Zr5InBi3 in P63/mcm, hexagonal was studied in r²SCAN+rVV10, from the optical spectrum, where its plasma energy of the free electrons equals 2.26 eV.
Within r²SCAN, from the optical spectrum, LiCu8 in P-1 is found to have a plasma energy of the free electrons of 7.45 eV.